We ran DD-r2SCANH on Ca₂Cu₄Te₃Se (space group Cm) (pressure: 3 GPa) and found that its theoretical VBM–CBM gap is 1.77 eV.
When Nb₃Se₂ (space group I4/mmm) is calculated with HSE06 hybrid DFT, the theoretical VBM–CBM gap is 0.00 eV.